| crystal | system | method | remark | result |
|---|---|---|---|---|
| zinc-blende SiC (3C, F-43m) containing 7.6×10²⁰ Be atoms/cm³ in place of 1.56% of the Si atoms | regular array of uncharged dopant atoms, r2SCAN-optimized cell of the undoped host, site point group 3m | DFT (r2SCAN) | not checked against measurements; another form is close in energy, and other methods may prefer it | average first-shell distance around beryllium 1.936 angstrom; shortest Be nearest-neighbor distance 1.837 angstrom; longest bond distance from Be to its first coordination shell 2.235 angstrom; off-site displacement of the beryllium atom 0.21 angstrom; magnetic moment per dopant atom 1.1 μB; ⟨dNN⟩ of the replaced atom in the pure host 1.887 angstrom |
| InAlP2 (P-4m2) with a substitutional Be concentration of 6.8×10²⁰/cm³ (6.25% of In lattice sites) | ordered alloy host, periodically repeated neutral impurities of -42m point symmetry, r2SCAN lattice of the dopant-free host | DFT (r2SCAN) | not checked against measurements | average first-shell distance around beryllium 2.259 angstrom; off-site displacement of the beryllium atom 0.00 angstrom; ⟨dNN⟩ of the replaced atom in the pure host 2.538 angstrom |